According to WC, AlPd6 in R-3, no. 148 has a D(E) averaged from about 0.4 eV below to about 0.4 eV above EF of 1.047 states/eV per atom.
According to optB86b-vdW, the (110) surface of HgTl in Pm-3m (5.3 Å film) has a work function φ of 4.0 eV.
At the hybrid DFT (HSE06) level, C2Mo2V(11-20) in R-3m, no. 166 (t_film = 7.4 Å) shows a D(E) averaged from about 0.2 eV below to about 0.2 eV above EF of 0.459 states/eV per atom.
At the SCAN level, PbSe(11-20) in P63/mmc, no. 194 (t_film = 8.4 Å) shows a calculated minimum direct band gap of 1.213 eV. When bulk PbSe (rocksalt, Fm-3m) is measured, the smallest direct gap is 0.29 eV (300 K).
At the DFT (PBEsol) level, the (11-20) surface of SrMg2Zn2In2 in R-3m (11.5 Å film) shows a work function φ of 3.7 eV.
At the DFT (r2SCAN) level, Pb substituting for In in La2InBi5 in Cmmm (1 in 4) shows an a-axis lattice constant of 9.731 angstrom, a unit cell dimension b of 9.929 angstrom, a c of 5.128 angstrom, an avg. dopant–NN distance (12 neighbors) of 3.552 angstrom and a per-atom volume change ΔV/V0 of 0.441 %.
At the DFT (r2SCAN) level, InLiSe2(10-10) in R-3m, no. 166 (t_film = 7.9 Å) (remark: doubtful: it includes the strain energy of another functional's geometry) shows a γ_surf of 0.8 J/m^2.
At the DFT (r2SCAN) level, Pd2Pt3Zn4(0001) in P-3m1, no. 164 (t_film = 8.0 Å) shows a calculated VBM–CBM gap of 0.0 eV.
At the DFT (PBEsol) level, Ag2STe2(010) in C2/m, no. 12 (t_film = 4.2 Å) shows an ionization energy of 5.3 eV.
According to r²SCAN+SOC, BiLaY in P4/nmm, no. 129 has a D(E) averaged from about 0.2 eV below to about 0.2 eV above EF of 0.854 states/eV per atom.
At the DFT (PBEsol) level, C2OTi4 in C2/m, no. 12 shows a volume per atom of 11 Å3/atom.
At the PET-MAD-S 1.6 (machine-learned potential) level, YAgAl in P-62m shows a Voigt–Reuss–Hill shear modulus of 39.68 GPa, a Hill-averaged Young's modulus of 101.2 GPa, a c11 of 120.0 GPa, a c12 of 40.72 GPa, a c13 of 60.41 GPa and a c33 of 110.8 GPa.